formula, symmetry, system, theory, result, measured
cubic ordered Sc0.75In0.25N, Pm-3m, -, PBEsol on HSE06 bands+SOC, "electron mobility (directional average, 300 K) 346.1 cm²/Vs; orientation-averaged mobility of holes at 300 K 213.0 cm²/Vs", -
wurtzite InP, -, -4.5% biaxial strain in the (10-10) plane, PBEsol on HSE06 bands+SOC, "electron mobility (directional average, 300 K) 678.0 cm²/Vs; average electron mobility μ_e parallel to the strain plane at 300 K 492.3 cm²/Vs; electron mobility perpendicular to the strained plane at 300 K 1050 cm²/Vs; orientation-averaged mobility of holes at 300 K 281.4 cm²/Vs; average hole mobility in the strained plane at 300 K 367.4 cm²/Vs; μ_h,⊥ (⊥ to strained plane, T = 300 K) 109.5 cm²/Vs", "unstrained InP (F-43m): hole mobility 150 cm²/(V s) (low-field); unstrained InP (cubic, F-43m): electron mobility 4600 cm²/(V s) (300 K)"
rhombohedral InGaAl2N4, R3m, -, PBEsol on HSE06 bands+SOC, "electron mobility (directional average, 300 K) 882.5 cm²/Vs; μ_e in the basal plane at 300 K 827.6 cm²/Vs; electron mobility parallel to c at 300 K 992.2 cm²/Vs; average electron mobility μ_e parallel to the strain plane at 300 K 827.6 cm²/Vs; electron mobility perpendicular to the strained plane at 300 K 992.2 cm²/Vs; orientation-averaged mobility of holes at 300 K 24.89 cm²/Vs", -
HP3-SiS2, -, -, PBEsol on HSE06 bands+SOC, "electron mobility (directional average, 300 K) 131.1 cm²/Vs; μ_e in the basal plane at 300 K 119.1 cm²/Vs; electron mobility parallel to c at 300 K 155.0 cm²/Vs; average electron mobility μ_e parallel to the strain plane at 300 K 137.1 cm²/Vs; electron mobility perpendicular to the strained plane at 300 K 119.1 cm²/Vs; orientation-averaged mobility of holes at 300 K 23.02 cm²/Vs", -
rhombohedral ordered In0.25Al0.75N, R3m, +3.6% biaxial strain in the (0001) plane, PBEsol on HSE06 bands+SOC, "electron mobility (directional average, 300 K) 839.2 cm²/Vs; average electron mobility μ_e parallel to the strain plane at 300 K 867.5 cm²/Vs; electron mobility perpendicular to the strained plane at 300 K 782.8 cm²/Vs; orientation-averaged mobility of holes at 300 K 25.59 cm²/Vs; average hole mobility in the strained plane at 300 K 38.36 cm²/Vs; μ_h,⊥ (⊥ to strained plane, T = 300 K) 0.064 cm²/Vs", -
rutile GeO2, P42/mnm, -2% uniaxial strain along [001], PBEsol on HSE06 bands+SOC, "electron mobility (directional average, 300 K) 364.9 cm²/Vs; electron mobility parallel to the applied stress at 300 K 455.1 cm²/Vs; mean electron mobility transverse to the applied stress at 300 K 319.8 cm²/Vs", -
trigonal GaAl2N3, P-3m1, at 2 GPa, PBEsol on HSE06 bands+SOC, "electron mobility (directional average, 300 K) 537.0 cm²/Vs; μ_e in the basal plane at 300 K 522.1 cm²/Vs; electron mobility parallel to c at 300 K 566.9 cm²/Vs; orientation-averaged mobility of holes at 300 K 33.24 cm²/Vs; 300 K ab-plane hole mobility μ_h 34.14 cm²/Vs; hole mobility along the c axis at 300 K 31.44 cm²/Vs", -
Li2Ba2PAs, P-6m2, -, PBEsol on HSE06 bands+SOC, "electron mobility (directional average, 300 K) 61.78 cm²/Vs; μ_e in the basal plane at 300 K 55.20 cm²/Vs; electron mobility parallel to c at 300 K 74.95 cm²/Vs; orientation-averaged mobility of holes at 300 K 56.91 cm²/Vs; 300 K ab-plane hole mobility μ_h 61.30 cm²/Vs; hole mobility along the c axis at 300 K 48.13 cm²/Vs", -